Cu3SSeTl in C2/m, monoclinic | WC (remark: doubtful: it includes the strain energy of another functional's geometry) | enthalpy of mixing ΔH_mix from the C2/m end members TlCu3Se2 and TlCu3S2: 6.083 meV atom⁻¹